In₃GaAlP₅ in No. 160
functional: PBEsol
softest optical mode frequency at q = 0 (negative if unstable): 41.47 cm^-1
average lattice thermal conductivity at 300 K: 24.83 W/m·K
basal-plane (⊥ c) lattice thermal conductivity at T = 300 K: 28.26 W/m·K
lattice contribution to the c-axis thermal conductivity at 300 K: 17.97 W/m·K
Tr(κ_L)/3 at 300 K with zero isotopic mass variance: 25.07 W/m·K